- trigonal Fe6O (space group P-31m): HSE06 hybrid DFT total magnetic moment per atom 2.59 μB/atom
- Mn2CoS2O4 (space group Cm), -0.8% uniaxial strain along [010]: HISS calculated bandgap energy 0.00 eV
- orthorhombic Bi2TeO6 (space group Cmce): r2SCAN meta-GGA strong-absorption onset (α = 10 μm⁻¹) 3.376 eV, R(589 nm) 17.57 %, refractive index n (λ = 589 nm) 2.443, extinction coefficient κ (λ = 589 nm) 0.001, refractive index n (λ = 193 nm) 2.426, extinction coefficient κ (λ = 193 nm) 1.361
- calcite-type InBO3 (space group R-3c), +1% uniaxial strain along [1-100]: GLLB-SC conduction-band effective mass 0.46 m_0
- tetragonal Ti6CoAu (space group I4/mmm): r2SCAN meta-GGA elastic stiffness coefficient c33 156.8 GPa, elastic stiffness coefficient c44 79.56 GPa, Voigt-Reuss-Hill Poisson ratio ν_VRH 0.323, speed of sound (longitudinal, polycrystalline) 5.474 km/s, transverse acoustic velocity v_T in polycrystalline form 2.801 km/s, θ_D^el 371.3 K
- trigonal Hg3Mg5S7Se (space group P3m1), (0001) biaxial strain, ε = -2%: DFT (PBEsol) volume 23.6 A^3/atom
- rhombohedral Fe2CoPd3Ni2 (space group R3m), pressurized to 3 GPa: EAM (force field) volume 12.6 A^3/atom
- cubic Sr4SO3 (space group P-43m): DFT (PBEsol) Voigt-Reuss-Hill Poisson ratio ν_VRH 0.428, speed of sound (longitudinal, polycrystalline) 4.247 km/s, transverse acoustic velocity v_T in polycrystalline form 1.510 km/s, θ_D^el 176.3 K
- tetragonal Ba2Sc2O5 (space group P4/mmm): DFT-LDA conduction-band effective mass 0.67 m_0
- orthorhombic Al7Ni5 (space group Pmm2): PBEsol+DMFT maximum long-time d-shell magnetic moment in the paramagnetic phase 0.053 Bohr magnetons, max. d-shell μ_inst 0.972 Bohr magnetons, quasiparticle mass enhancement 1.167
- Bi2GaS4Cl (space group C2/m), at 1.5 GPa: r2SCAN meta-GGA m_h* (harmonic average over directions) 0.692 m_0
- Co2Se3 (space group P21/m): DFT (PBEsol) volume 16.2 A^3/atom
- Hf3Zr2VN6 (space group P3m1), +2% biaxial strain in the (0001) plane: DFT (PBEsol) volume 11.4 A^3/atom
- orthorhombic HfTiV2Si4 (space group Pmmm): HSE06 hybrid DFT near-Fermi-level density of states (DOS, window half-width ≈ 0.2 eV) 0.421 states/eV per atom
- tetragonal ZrSiS4 (space group I4_1/a): DFT (PBEsol) conduction-band effective mass 0.40 m_0
- tetragonal V2N (divanadium nitride) (space group P4_2/mnm): AM05 formation energy per atom -0.99 eV/atom [observed: V2N (P-31m): formation enthalpy -264.5 kJ/mol (298 K)]